First-principles data

[PW91] cubic SrHfO3 (Pm-3m) (remark: doubtful: it includes the strain energy of another functional's geometry): E − E(I4/mcm) = 32.77 meV per atom